rhombohedral SiCl$_{3}$ in R-3, at 2 gigapascals by HSE06+D3 (remark: without LO-TO splitting) -> highest phonon wavenumber at q = 0 (without LO–TO splitting) 637 1/cm